orthorhombic RuV₂WO₁₀ in Pmn2₁, No. 31, +2% biaxial strain in the (001) plane / DFT-PBE (remark: doubtful: the average over energy may be far from the value at the Fermi level itself, and can even change the other way) / DOS within ~0.4 eV of E_F 0.286 states/eV per atom
trigonal W₂MoS₄Se₂ in P3m1, No. 156, +2% uniaxial strain along [0001], other dimensions held / PBE+D3(BJ) (remark: doubtful) / m_e* 0.57 m_0
tetragonal Ca₂Mn₂N in P4/mmm, No. 123 / DFT-HSE06 / calculated band gap 0.00 eV
orthorhombic AlTaO₄ (aluminum tantalate) in Cmmm, No. 65, at 3 GPa / GW (G0W0 from PBE) / calculated min. direct gap 3.546 eV